Formula, Space group, System, Functional, Remark, Result, measured
titanium telluride Ti5Te8, "C2/m, monoclinic", -, r2SCAN, -, atomic volume 26.3 Å3/atom, -
AlInTeS2, "Cmc21, orthorhombic", -, HSE06+D3, -, calculated direct band gap 2.07 eV; density 4.57 g/cc; ΔE vs. competing phases 117 meV/atom, -
KV3O7, C2/m, -, r2SCAN+U, -, atomic volume 13.0 Å3/atom, -
tin selenide Sn3Se4, "Pbam, orthorhombic", -, r2SCAN+rVV10, -, incompressibility 26 GPa, -
Gd2CoSn4 intermetallic, "Pnma, orthorhombic", -, r2SCAN, -, incompressibility 75 GPa, -
Ho2O2Se, I4/mmm, -, derived from G0W0@HSE06, 4f levels left out, Eg(G0W0) − Eg(HSE06) 0.84 eV, -
zirconium titanium carbide Zr2TiC2, "C2/m, monoclinic", -, "PBEsol+DMFT at 600 K with a fixed double counting, paramagnetic", -, "DMFT gap in the paramagnetic phase 0.0 eV; m*/m_band (DMFT) 1.10; Sommerfeld coefficient γ per formula unit from DMFT 5.4 mJ/(mol K²); highest DMFT-calculated instantaneous local moment along the quantization axis 1.54 μ_B; DMFT long-time local moment along one axis in the paramagnetic state, maximum over sites 0.10 μ_B", -
iron germanide Fe13Ge3, "Pm-3m, cubic", -, r2SCAN, -, atomic volume 12.0 Å3/atom, -
nickel gallium arsenide Ni2GaAs, "P21/c, monoclinic", -, r2SCAN, -, net spin moment 0.00 μB/atom, -
Rh4SiAs3, Pm, (001) surface, r2SCAN, -, E_surf 1.06 J/m^2, -
LuCoGa5 intermetallic, "P4/mmm, tetragonal", -, r2SCAN, -, atomic volume 16.4 Å3/atom, -
cobalt boride Co2B, "I4/mcm, tetragonal", (1 1 1) surface plane, r2SCAN, -, work function Φ 4.70 eV, -
Mn2Pd7Sn3 intermetallic, "I4/mmm, tetragonal", -, r2SCAN, -, atomic volume 16.2 Å3/atom, -
Sr4Cu2O7, P21/c, -, r2SCAN+U+rVV10, -, net spin moment 0.00 μB/atom, -
VRuBe4, F-43m, -, r2SCAN, -, density 5.57 g/cc; ΔE vs. competing phases -123 meV/atom; cohesive energy Ec 4.83 eV atom⁻¹; DOS at EF 0.31 per eV per atom, -
Cd2Si2As3P, "C2, monoclinic", -, QSGW, -, QSGW direct band gap 2.02 eV, -
gallium vanadium oxide Ga4V2O9, "P-3c1, trigonal", -, r2SCAN+U, -, largest site-resolved magnetic moment 1.53 μ_B; magnetisation μ0M 0.00 T; ferromagnetic stabilization energy relative to the lowest competing magnetic order -2.8 meV per magnetic atom, -
Co3Sn2 intermetallic, "Pnma, orthorhombic", -, r2SCAN+DMFT at 600 K with a fixed double counting, -, relative DMFT spectral weight of the magnetic ions at the poorer gap edge (taken as 0 for no gap or a gap set by a wide band) 0.00 %, -
gadolinium magnesium antimonide GdMg5Sb4, "P-3m1, trigonal", -, r2SCAN, -, largest site-resolved magnetic moment 7.21 μ_B; magnetisation μ0M 0.32 T; absolute spin polarisation at the Fermi level 13 %; ferromagnetic stabilization energy relative to the lowest competing magnetic order 9 meV per magnetic atom, -
Heusler MnNi2Sb, "Fm-3m, cubic", -, r2SCAN, -, largest site-resolved magnetic moment 3.86 μ_B; magnetisation μ0M 0.92 T; absolute spin polarisation at the Fermi level 19.8 %; ferromagnetic stabilization energy relative to the lowest competing magnetic order 8 meV per magnetic atom, saturation moment per atom 0.88 μB (L2_1)
Hf2NiAl8 intermetallic, "P4/mmm, tetragonal", "(1 1 2) surface plane, ISPIN = 1", r2SCAN, -, E_surf 1.37 J/m^2, -
orthorhombic SiS2, Ibam, -, r2SCAN, -, incompressibility 11 GPa, -
SiBr2Cl2, "C2/c, monoclinic", -, rev-vdW-DF2, -, formation energy -1.06 eV atom⁻¹, -
ScNi2 intermetallic, "Fd-3m, cubic", "(2 1 1) surface plane, ISPIN = 1", r2SCAN, -, E_surf 2.10 J/m^2, -